{"formula": "CdTe (space group F-43m) doped with 9.0×10²⁰ cm⁻³ Al occupying 6.25% of the Cd sublattice", "case": "periodic array of neutral dopants, at the undoped r2SCAN+rVV10 lattice, no spin-orbit coupling", "xc": "LAK on r²SCAN geometries", "remark": "not checked against measurements", "number of conduction electrons per impurity atom": 1}
{"formula": "hexagonal GaN (P63mc) with Ti substituting for 2.78% of the Ga atoms (1.2×10²¹ cm⁻³)", "case": "periodic array of neutral dopants, at the undoped r2SCAN lattice, site symmetry m, no spin-orbit coupling", "xc": "r2SCAN", "remark": "not checked against measurements; another form is close in energy, and other methods may prefer it; one dopant per cell can't show mixed charge states; dopant states pin the Fermi level, so the carrier count is an estimate", "number of conduction electrons per impurity atom": 0.16}
{"formula": "InGaZnO4 (R3m) with W on 4% of the Zn sites (4.9×10²⁰ cm⁻³)", "case": "crystal with Ga and Zn in separate layers, periodic array of neutral dopants, at the undoped r2SCAN lattice, site symmetry 3m, no spin-orbit coupling", "xc": "TASK on r²SCAN geometries", "remark": "not checked against measurements; one dopant per cell can't show mixed charge states", "number of conduction electrons per impurity atom": 2}
{"formula": "MgZnO2 (Pmc21) with Ta replacing 6.25% of the Mg atoms, i.e. 1.3×10²¹ Ta atoms per cm³", "case": "ordered alloy, periodic array of neutral dopants, at the undoped r2SCAN lattice, site symmetry 1, no spin-orbit coupling", "xc": "HSE06 on r²SCAN geometries", "remark": "not checked against measurements; another form is close in energy, and other methods may prefer it; one dopant per cell can't show mixed charge states", "number of conduction electrons per impurity atom": 1}
{"formula": "ZnSe (F-43m) with I on 6.25% of the Se sites (1.4×10²¹ cm⁻³)", "case": "periodic array of neutral dopants, at the undoped r2SCAN lattice, no spin-orbit coupling", "xc": "LAK on r²SCAN geometries", "remark": "not checked against measurements", "number of conduction electrons per impurity atom": 1}
{"formula": "BP:Ge (F-43m, [Ge] = 1.3×10²¹ cm⁻³, 3.12% of the B sublattice)", "case": "periodic array of neutral dopants, at the undoped r2SCAN lattice, no spin-orbit coupling", "xc": "r2SCAN", "remark": "not checked against measurements", "number of conduction electrons per impurity atom": 1}
{"formula": "hexagonal ZnO (P63mc) with P substituting for 2.78% of the Zn atoms (1.2×10²¹ cm⁻³)", "case": "periodic array of neutral dopants, at the undoped r2SCAN lattice, site symmetry m, no spin-orbit coupling", "xc": "TASK on r²SCAN geometries", "remark": "not checked against measurements; another form is close in energy, and other methods may prefer it; one dopant per cell can't show mixed charge states", "number of conduction electrons per impurity atom": 1}
{"formula": "BAs:C (F-43m, [C] = 2.3×10²¹ cm⁻³, 6.25% of the B sublattice)", "case": "periodic array of neutral dopants, at the undoped r2SCAN lattice, no spin-orbit coupling", "xc": "r2SCAN", "remark": "not checked against measurements", "number of conduction electrons per impurity atom": 1}
{"formula": "Cl-doped MgZnO2 (Pmc2₁) with 1.56% of the O sites replaced by Cl (6.6×10²⁰ cm⁻³)", "case": "ordered alloy, periodic array of neutral dopants, site beside 2 Mg and 2 Zn, at the undoped r2SCAN lattice, site symmetry m, no spin-orbit coupling", "xc": "LAK on r²SCAN geometries", "remark": "not checked against measurements; another form is close in energy, and other methods may prefer it", "number of conduction electrons per impurity atom": 1}
{"formula": "BAs (space group F-43m) doped with 5.7×10²⁰ cm⁻³ C occupying 1.56% of the B sublattice", "case": "periodic array of neutral dopants, at the undoped r2SCAN lattice, no spin-orbit coupling", "xc": "HSE06 on r²SCAN geometries", "remark": "not checked against measurements; one dopant per cell can't show mixed charge states", "number of conduction electrons per impurity atom": 1}
{"formula": "α-Ga2O3:Hf (R-3c) with 1.56% of Ga replaced by Hf (6.5 × 10^20 cm^-3)", "case": "periodic array of neutral dopants, at the undoped r2SCAN lattice, no spin-orbit coupling", "xc": "TASK on r²SCAN geometries", "remark": "not checked against measurements", "number of conduction electrons per impurity atom": 1}
{"formula": "Ta-doped α-Ga2O3 (R-3c) with 6.25% of the Ga sites substituted (2.6×10²¹ cm⁻³)", "case": "periodic array of neutral dopants, at the undoped r2SCAN lattice, no spin-orbit coupling", "xc": "r2SCAN", "remark": "not checked against measurements; one dopant per cell can't show mixed charge states; dopant states pin the Fermi level, so the carrier count is an estimate", "number of conduction electrons per impurity atom": 0.31}
{"formula": "GaAlAs2 (P-4m2) doped with tellurium to 6.8×10²⁰ cm⁻³ (3.12% of the arsenic sites)", "case": "ordered alloy, periodic array of neutral dopants, at the undoped r2SCAN lattice, no spin-orbit coupling", "xc": "TASK on r²SCAN geometries", "remark": "not checked against measurements", "number of conduction electrons per impurity atom": 1}
{"formula": "AlP (F-43m) with Te on 6.25% of the P sites (1.5×10²¹ cm⁻³)", "case": "periodic array of neutral dopants, at the undoped r2SCAN lattice, no spin-orbit coupling", "xc": "r2SCAN", "remark": "not checked against measurements", "number of conduction electrons per impurity atom": 1}
{"formula": "2H-WS2 (P63/mmc) doped on the S site to I/(I + S) = 6.25% (2.3×10²¹ cm⁻³)", "case": "bulk layered crystal, periodic array of neutral dopants, at the undoped r2SCAN+rVV10 lattice, no spin-orbit coupling", "xc": "TASK on r²SCAN+rVV10 geometries", "remark": "not checked against measurements; one dopant per cell can't show mixed charge states", "number of conduction electrons per impurity atom": 1}
{"formula": "InSb (space group F-43m) doped with 4.5×10²⁰ cm⁻³ Ge occupying 3.12% of the In sublattice", "case": "periodic array of neutral dopants, at the undoped r2SCAN+rVV10 lattice, no spin-orbit coupling", "xc": "r2SCAN", "remark": "not checked against measurements", "number of conduction electrons per impurity atom": 1}
{"formula": "Zn-site-doped InGaZnO4 (R3m, W/(W + Zn) = 6.25 at.%, N_W = 7.7×10²⁰ cm⁻³)", "case": "crystal with Ga and Zn in separate layers, periodic array of neutral dopants, at the undoped r2SCAN lattice, site symmetry 3m, no spin-orbit coupling", "xc": "LAK on r²SCAN geometries", "remark": "not checked against measurements; one dopant per cell can't show mixed charge states", "number of conduction electrons per impurity atom": 2}
{"formula": "AlP (F-43m) with Si on 1.56% of the Al sites (3.8×10²⁰ cm⁻³)", "case": "periodic array of neutral dopants, at the undoped r2SCAN lattice, no spin-orbit coupling", "xc": "r2SCAN", "remark": "not checked against measurements", "number of conduction electrons per impurity atom": 1}
{"formula": "Tl-doped InGaZnO4 (R3m, 11.1% of Zn sites substituted, 1.4×10²¹ cm⁻³)", "case": "crystal with Ga and Zn in separate layers, periodic array of neutral dopants, at the undoped r2SCAN lattice, no spin-orbit coupling", "xc": "HSE06 on r²SCAN geometries", "remark": "not checked against measurements; one dopant per cell can't show mixed charge states", "number of conduction electrons per impurity atom": 1}
{"formula": "CdTe (space group F-43m) doped with 2.3×10²⁰ cm⁻³ Al occupying 1.56% of the Cd sublattice", "case": "periodic array of neutral dopants, at the undoped r2SCAN+rVV10 lattice, no spin-orbit coupling", "xc": "r2SCAN", "remark": "not checked against measurements", "number of conduction electrons per impurity atom": 1}
{"formula": "GaAlAs2 (P-4m2) with Si on 3.12% of the Ga sites (3.4×10²⁰ cm⁻³)", "case": "ordered alloy, periodic array of neutral dopants, at the undoped r2SCAN lattice, no spin-orbit coupling", "xc": "r2SCAN", "remark": "not checked against measurements", "number of conduction electrons per impurity atom": 1}
{"formula": "In2O3 (Ia-3) with I on 4.17% of the O sites (1.9×10²¹ cm⁻³)", "case": "periodic array of neutral dopants, at the undoped r2SCAN lattice, no spin-orbit coupling", "xc": "TASK on r²SCAN geometries", "remark": "not checked against measurements", "number of conduction electrons per impurity atom": 1}
{"formula": "H-doped cubic SrTiO3 (Pm-3m) with 1.23% of the O sites substituted (6.2×10²⁰ cm⁻³)", "case": "periodic array of neutral dopants, at the undoped r2SCAN lattice, no spin-orbit coupling", "xc": "r2SCAN", "remark": "not checked against measurements", "number of conduction electrons per impurity atom": 1}
{"formula": "O-site-doped InGaZnO4 (R3m, I/(I + O) = 1.56 at.%, N_I = 7.7×10²⁰ cm⁻³)", "case": "crystal with Ga and Zn in separate layers, periodic array of neutral dopants, site beside 1 Ga and 3 Zn, at the undoped r2SCAN lattice, no spin-orbit coupling", "xc": "LAK on r²SCAN geometries", "remark": "not checked against measurements", "number of conduction electrons per impurity atom": 1}